{"compound": "a single Ni adatom on Cu(100)", "method": "RPBE", "remark": "the same calculation in r2SCAN+rVV10 missed its lab check on barriers", "activation energy for adatom hopping along the easiest direction [eV]": 0.749, "energy barrier for the exchange mechanism with a surface atom [eV]": 0.670}
{"compound": "a single Ru adatom on Ru(0001) with a quarter monolayer of N", "method": "PBEsol", "remark": "not checked against measurements; functionals disagree on its spin; the added element's arrangement is assumed", "activation energy for adatom hopping along the easiest direction [eV]": 0.275}
{"compound": "a single Cu adatom on Ni(111) under 1.5% of biaxial compression", "method": "RPBE", "remark": "not checked against measurements", "activation energy for adatom hopping along the easiest direction [eV]": 0.059}
{"compound": "lone Cu ad-atom on Ir(111)", "method": "r2SCAN+rVV10 in VASP", "remark": "this method missed its lab check on barriers", "activation energy for adatom hopping along the easiest direction [eV]": 0.164}